First-principles data

N substituting for O near the a-SiO2/a-InGaZnO4 interface, 5.5 Å deep in the a-SiO2 layer measured from interface 1, bonded to 2 Si
functional: TASK
remark: one site in one model; a metastable level in HSE06; not converged with the cell's size; the same calculation in HSE06 missed its lab check
defect level (+2/+1) above E_V of a-InGaZnO4: 0.49 eV